When CuZn5O6 (#156) is calculated with DFT (PBEsol) (remark: doubtful: the cell isn't fully relaxed), the formation energy is -1.28 eV per atom.
We ran HSE06 hybrid DFT on CoNiAgAl3 (#139) (ordering with I4/mmm symmetry, 80% of pairs unlike) (remark: doubtful: it includes the strain energy of another functional's geometry) and found that its formation energy is -0.36 eV per atom.
When Ca2MnO4 (I4/mmm) is calculated with DFT (PBEsol) (remark: not the ground state), the formation energy is -2.59 eV per atom.
We ran DFT (PBEsol) on Ni5CuGe2 (R-3m) and found that its formation energy is -0.25 eV per atom.
We ran MACE-MPA-0 (machine-learned potential) on AgZn2GaS4 (#40) and found that its formation energy is -0.62 eV per atom.
We ran DFT (PBEsol) on RuWO4 (#109) and found that its formation energy is -1.67 eV per atom.
When PtIrNi (#156) is calculated with AM05 (remark: doubtful: it includes the strain energy of another functional's geometry), the formation energy is 0.08 eV per atom.
We ran DFT (PBEsol) on PbCdSnTe3 (#156) and found that its formation energy is -0.30 eV per atom.
When La2NiAs (#62) is calculated with BEEF-vdW, the formation energy is -0.92 eV per atom.
When Hf2VTe6 (#12) is calculated with AM05 (remark: doubtful: it includes the strain energy of another functional's geometry), the formation energy is -0.57 eV per atom.
We ran r2SCAN meta-GGA on Hf3Zr3Ru4Ir2 (#123) and found that its formation energy is -0.83 eV per atom.
We ran HSE06 hybrid DFT on MgMoIr2 (#123) and found that its formation energy is -0.38 eV per atom.
We ran r2SCAN meta-GGA on SnPbSSe (P2/m) and found that its formation energy is -0.52 eV per atom.
When MnGa2Al6 (#189) (ordering with P-62m symmetry, 67% of pairs unlike) is calculated with HSE06 hybrid DFT (remark: not the ground state; doubtful: it includes the strain energy of another functional's geometry), the formation energy is 0.24 eV per atom.
We ran DFT (PBEsol) on Ti3TaAl2N2 (P-6m2) and found that its formation energy is -1.19 eV per atom.
When TaW5Mo (#42) is calculated with GAM (remark: doubtful: it includes the strain energy of another functional's geometry), the formation energy is -0.02 eV per atom.